DFT results

[r2SCAN meta-GGA] ZnAlPS [R3m, No. 160]: wavenumber ν̃ of the most intense IR line = 456 cm-1, intensity of the strongest IR band = 724 km/mol, infrared intensity sum = 1630 km/mol, highest longitudinal-optic (LO) polar mode frequency = 498 cm-1
[r²SCAN+rVV10 and r²SCAN] Sr2Ca2Sb2O [I4/mmm, No. 139]: wavenumber ν̃ of the most intense IR line = 300 cm-1, intensity of the strongest IR band = 1643 km/mol, infrared intensity sum = 3338 km/mol, highest longitudinal-optic (LO) polar mode frequency = 350 cm-1
[r2SCAN meta-GGA] Tl2BeF4 [Pnma, No. 62]: wavenumber ν̃ of the most intense IR line = 788 cm-1, intensity of the strongest IR band = 650 km/mol, infrared intensity sum = 2550 km/mol, highest longitudinal-optic (LO) polar mode frequency = 864 cm-1
[r²SCAN and PBEsol+U] Nd2Mn3Sb4S12 [P-1, No. 2]: wavenumber ν̃ of the most intense IR line = 138 cm-1, intensity of the strongest IR band = 1941 km/mol, infrared intensity sum = 13298 km/mol, highest longitudinal-optic (LO) polar mode frequency = 340 cm-1
[r2SCAN meta-GGA] LaZn3As3 [Pnma, No. 62]: wavenumber ν̃ of the most intense IR line = 168 cm-1, intensity of the strongest IR band = 431 km/mol, infrared intensity sum = 2537 km/mol, highest longitudinal-optic (LO) polar mode frequency = 242 cm-1
[r²SCAN+rVV10 and r²SCAN] Mg2P2Se6 [R-3]: wavenumber ν̃ of the most intense IR line = 215 cm-1, intensity of the strongest IR band = 1326 km/mol, infrared intensity sum = 2370 km/mol, highest longitudinal-optic (LO) polar mode frequency = 457 cm-1
[r2SCAN meta-GGA] IrSbTe [P213, No. 198]: wavenumber ν̃ of the most intense IR line = 199 cm-1, intensity of the strongest IR band = 495 km/mol, infrared intensity sum = 685 km/mol, highest longitudinal-optic (LO) polar mode frequency = 219 cm-1
[r2SCAN meta-GGA] NdSbO4 [P21/c, No. 14]: wavenumber ν̃ of the most intense IR line = 346 cm-1, intensity of the strongest IR band = 800 km/mol, infrared intensity sum = 4963 km/mol, highest longitudinal-optic (LO) polar mode frequency = 777 cm-1